Simulation summary

indium antimonide (space group F-43m, cubic), in tension along [100], other stresses relaxed by r2SCAN -> σ_true at 30% tensile strain 10.5 GPa, σ_true at 32.5% tensile strain 10.3 GPa
molybdenum disilicide (space group I4/mmm, tetragonal), C11b structure, under a constant hydrostatic pressure of 4 GPa, in tension along [001], other stresses relaxed, stress and strain counted from the hydrostatic state by r2SCAN -> σ_true at 1% tensile strain 5.10 GPa, σ_true at 2.5% tensile strain 12.1 GPa, σ_true at 5% tensile strain 21.8 GPa, σ_true at 7.5% tensile strain 29.2 GPa, σ_true at 10% tensile strain 34.3 GPa
tantalum (space group Im-3m, cubic), under a constant hydrostatic pressure of 4 GPa, in tension along [111], other stresses relaxed, stress and strain counted from the hydrostatic state by r2SCAN (remark: the structure may change to another form before the highest stress) -> σ_true at 9.4% tensile strain 12.8 GPa, σ_true at 10% tensile strain 12.9 GPa, σ_true at 12.5% tensile strain 15.1 GPa, σ_true at 15% tensile strain 18.0 GPa, σ_true at 17.5% tensile strain 20.7 GPa, σ_true at 20% tensile strain 23.4 GPa
lithium niobate (space group R3c, rhombohedral), LiNbO3-type structure, in tension along [10-11], other stresses relaxed by r2SCAN (remark: the structure may change to another form before the highest stress; past the first instability in r2SCAN) -> σ_true at 22.5% tensile strain 11.3 GPa
germanium (space group Fd-3m, cubic), under a constant hydrostatic tension of 2 GPa, in tension along [100], other stresses relaxed, stress and strain counted from the hydrostatic state by PBEsol -> σ_true at 15% tensile strain 11.1 GPa, σ_true at 17.5% tensile strain 12.3 GPa, σ_true at 20% tensile strain 13.2 GPa, σ_true at 22.5% tensile strain 13.9 GPa, σ_true at 25% tensile strain 14.1 GPa, σ_true at 27.5% tensile strain 13.7 GPa
tantalum nitride (space group P-6m2, hexagonal), WC-type structure, under a constant hydrostatic pressure of 4 GPa, in tension along [0001], other stresses relaxed, stress and strain counted from the hydrostatic state by PBEsol -> σ_true at 1% tensile strain 7.99 GPa, σ_true at 2.5% tensile strain 19.2 GPa, σ_true at 5% tensile strain 36.4 GPa, σ_true at 7.5% tensile strain 51.8 GPa, σ_true at 10% tensile strain 65.5 GPa, σ_true at 12.5% tensile strain 77.6 GPa
Ru (space group P63/mmc), under a constant hydrostatic pressure of 4 GPa, in tension along [0001], other stresses relaxed, stress and strain counted from the hydrostatic state by r2SCAN -> σ_true at 1% tensile strain 6.03 GPa, σ_true at 2.5% tensile strain 14.5 GPa, σ_true at 5% tensile strain 27.2 GPa, σ_true at 7.5% tensile strain 37.7 GPa
AlN (space group P63mc), ordered alloy with Y on 1 of 6 Al sites, wurtzite structure, neutral Al5YN6 cell of symmetry P31m, in tension along [0001], other stresses relaxed by RPBE -> σ_true at 1% tensile strain 2.50 GPa, σ_true at 2.5% tensile strain 6.29 GPa, σ_true at 5% tensile strain 12.5 GPa, σ_true at 7.5% tensile strain 18.3 GPa, σ_true at 10% tensile strain 23.3 GPa, σ_true at 12.5% tensile strain 26.7 GPa
aluminum (space group Fm-3m, cubic), under a constant hydrostatic pressure of 4 GPa, in tension along [100], other stresses relaxed, stress and strain counted from the hydrostatic state by RPBE -> σ_true at 1% tensile strain 0.83 GPa, σ_true at 2.5% tensile strain 2.09 GPa, σ_true at 5% tensile strain 4.03 GPa, σ_true at 7.5% tensile strain 5.82 GPa, σ_true at 10% tensile strain 7.49 GPa, σ_true at 12.5% tensile strain 8.96 GPa
gallium arsenide (space group F-43m, cubic), under a constant hydrostatic pressure of 4 GPa, in tension along [100], other stresses relaxed, stress and strain counted from the hydrostatic state by RPBE -> σ_true at 28.8% tensile strain 18.5 GPa, σ_true at 30% tensile strain 18.4 GPa, σ_true at 31.2% tensile strain 18.0 GPa, σ_true at 32.5% tensile strain 17.3 GPa
TiSi2 (space group Fddd), C54 structure, axes b < a < c, in tension along [101], other stresses relaxed by r2SCAN -> σ_true at 1% tensile strain 2.20 GPa, σ_true at 2.5% tensile strain 5.41 GPa, σ_true at 5% tensile strain 10.5 GPa, σ_true at 7.5% tensile strain 15.2 GPa, σ_true at 10% tensile strain 19.1 GPa, σ_true at 12.5% tensile strain 21.8 GPa
nickel monoaluminide (space group Pm-3m, cubic), in uniaxial strain normal to (111), lateral lattice held by RPBE (remark: past the first instability in r2SCAN) -> σ_true at 33% tensile strain 23.2 GPa, σ_true at 36% tensile strain 22.9 GPa
cobalt disilicide (space group Fm-3m, cubic), fluorite-type structure, in uniaxial strain normal to (100), lateral lattice held by r2SCAN (remark: run without spin, though a magnetic state lies lower at the highest stress; past the first instability in r2SCAN) -> σ_true at 45% tensile strain 37.2 GPa, σ_true at 48% tensile strain 37.4 GPa, σ_true at 51% tensile strain 37.4 GPa, σ_true at 54% tensile strain 37.2 GPa, σ_true at 57% tensile strain 37.0 GPa, σ_true at 60% tensile strain 36.5 GPa
RuAl (space group Pm-3m), in tension along [110], other stresses relaxed by RPBE (remark: past the first instability in r2SCAN) -> σ_true at 17.5% tensile strain 29.9 GPa, σ_true at 20% tensile strain 31.5 GPa, σ_true at 22.5% tensile strain 32.5 GPa, σ_true at 25% tensile strain 32.9 GPa, σ_true at 27.5% tensile strain 32.9 GPa, σ_true at 30% tensile strain 32.4 GPa
iridium (space group Fm-3m, cubic), in uniaxial strain normal to (100), lateral lattice held by r2SCAN (remark: past the first instability in r2SCAN) -> σ_true at 30% tensile strain 56.9 GPa
scandium trialuminide (space group Pm-3m, cubic), L12 structure, in tension along [100], other stresses relaxed by r2SCAN (remark: past the first instability in r2SCAN) -> σ_true at 15% tensile strain 16.0 GPa, σ_true at 17.5% tensile strain 16.8 GPa, σ_true at 20% tensile strain 17.7 GPa, σ_true at 22.5% tensile strain 18.5 GPa, σ_true at 25% tensile strain 19.0 GPa, σ_true at 27.5% tensile strain 19.4 GPa
alumina (space group R-3c, rhombohedral), corundum-type structure, in tension along [2-1-10], other stresses relaxed by PBEsol (remark: past the first instability in r2SCAN) -> σ_true at 15% tensile strain 39.3 GPa, σ_true at 17.5% tensile strain 38.6 GPa
silicon (space group Fd-3m, cubic), ordered alloy with Sb substituting for 1 of 16 Si atoms, neutral Si15Sb cell of symmetry F-43m, in tension along [111], other stresses relaxed by RPBE -> σ_true at 15% tensile strain 13.8 GPa, σ_true at 17.5% tensile strain 13.9 GPa, σ_true at 18.8% tensile strain 13.7 GPa, σ_true at 19.4% tensile strain 13.6 GPa, σ_true at 19.7% tensile strain 13.4 GPa, σ_true at 20% tensile strain 13.3 GPa
indium phosphide (space group F-43m, cubic), under a constant hydrostatic pressure of 4 GPa, in tension along [100], other stresses relaxed, stress and strain counted from the hydrostatic state by PBEsol -> σ_true at 15% tensile strain 11.1 GPa, σ_true at 17.5% tensile strain 13.2 GPa, σ_true at 20% tensile strain 15.2 GPa, σ_true at 22.5% tensile strain 17.0 GPa, σ_true at 25% tensile strain 18.3 GPa
silica (space group P3121, trigonal), α-quartz structure, in uniaxial strain normal to (10-10), lateral lattice held by PBEsol -> σ_true at 30% tensile strain 44.4 GPa, σ_true at 33% tensile strain 47.5 GPa, σ_true at 36% tensile strain 49.8 GPa, σ_true at 36.8% tensile strain 49.9 GPa
aluminum arsenide (space group F-43m, cubic), in tension along [100], other stresses relaxed by r2SCAN -> σ_true at 1% tensile strain 0.83 GPa, σ_true at 2.5% tensile strain 2.13 GPa, σ_true at 5% tensile strain 4.44 GPa, σ_true at 7.5% tensile strain 6.92 GPa, σ_true at 10% tensile strain 9.42 GPa, σ_true at 12.5% tensile strain 12.0 GPa
rhodium (space group Fm-3m, cubic), in tension along [210], other stresses relaxed by r2SCAN -> σ_true at 11.2% tensile strain 21.4 GPa, σ_true at 12.5% tensile strain 20.7 GPa
gallium nitride (space group P63mc, hexagonal), wurtzite structure, in tension along [10-11], other stresses relaxed by r2SCAN -> σ_true at 1% tensile strain 2.58 GPa, σ_true at 2.5% tensile strain 6.53 GPa, σ_true at 5% tensile strain 13.1 GPa, σ_true at 7.5% tensile strain 19.3 GPa, σ_true at 10% tensile strain 25.1 GPa, σ_true at 12.5% tensile strain 30.2 GPa
MoS2 (space group P63/mmc), 2H polytype, in tension along [2-1-10], other stresses relaxed by rev-vdW-DF2 -> σ_true at 13.8% tensile strain 15.7 GPa, σ_true at 14.4% tensile strain 15.8 GPa, σ_true at 14.7% tensile strain 15.9 GPa
WC (space group P-6m2), WC-type structure, in tension along [2-1-10], other stresses relaxed by r2SCAN -> σ_true at 1% tensile strain 6.21 GPa, σ_true at 2.5% tensile strain 14.8 GPa, σ_true at 5% tensile strain 27.1 GPa, σ_true at 7.5% tensile strain 38.0 GPa, σ_true at 10% tensile strain 47.0 GPa, σ_true at 12.5% tensile strain 54.0 GPa
tungsten disilicide (space group I4/mmm, tetragonal), C11b structure, in tension along [101], other stresses relaxed by r2SCAN -> σ_true at 1% tensile strain 5.23 GPa, σ_true at 2.5% tensile strain 12.4 GPa, σ_true at 5% tensile strain 22.4 GPa, σ_true at 7.5% tensile strain 29.9 GPa, σ_true at 10% tensile strain 35.2 GPa
Nb (space group Im-3m), in tension along [110], other stresses relaxed by r2SCAN (remark: the structure may change to another form before the highest stress) -> σ_true at 3.1% tensile strain 0.70 GPa, σ_true at 3.8% tensile strain 1.10 GPa, σ_true at 5% tensile strain 2.45 GPa, σ_true at 7.5% tensile strain 5.49 GPa, σ_true at 10% tensile strain 8.69 GPa, σ_true at 12.5% tensile strain 12.0 GPa
NbN (space group Fm-3m), in tension along [100], other stresses relaxed by RPBE (remark: in r2SCAN the structure is unstable, or nearly so, even before it's strained) -> σ_true at 15% tensile strain 24.6 GPa
titanium nitride (space group Fm-3m, cubic), under a constant hydrostatic tension of 2 GPa, in tension along [111], other stresses relaxed, stress and strain counted from the hydrostatic state by r2SCAN (remark: past the first instability in r2SCAN) -> σ_true at 15% tensile strain 59.9 GPa, σ_true at 17.5% tensile strain 68.0 GPa, σ_true at 20% tensile strain 75.4 GPa, σ_true at 22.5% tensile strain 82.1 GPa, σ_true at 25% tensile strain 88.1 GPa, σ_true at 27.5% tensile strain 93.4 GPa
ZrO2 (space group P42/nmc), tetragonal structure, in tension along [001], other stresses relaxed by RPBE (remark: past the first instability in r2SCAN) -> σ_true at 5% tensile strain 7.02 GPa, σ_true at 7.5% tensile strain 8.79 GPa, σ_true at 10% tensile strain 9.87 GPa, σ_true at 12.5% tensile strain 10.4 GPa, σ_true at 15% tensile strain 10.5 GPa, σ_true at 17.5% tensile strain 10.3 GPa
indium (space group I4/mmm, tetragonal), body-centred tetragonal structure, in tension along [100], other stresses relaxed by PBEsol (remark: in r2SCAN the structure is unstable, or nearly so, even before it's strained; so low a stress is rough, and there may be a later peak; the structure may change to another form before the highest stress; past the peak, where the crystal may have given way) -> σ_true at 2.5% tensile strain 0.07 GPa
tungsten (space group Im-3m, cubic), under a constant hydrostatic pressure of 4 GPa, in tension along [111], other stresses relaxed, stress and strain counted from the hydrostatic state by PBEsol -> σ_true at 15% tensile strain 35.0 GPa, σ_true at 17.5% tensile strain 38.6 GPa, σ_true at 20% tensile strain 41.3 GPa, σ_true at 22.5% tensile strain 43.2 GPa, σ_true at 25% tensile strain 43.5 GPa, σ_true at 27.5% tensile strain 42.3 GPa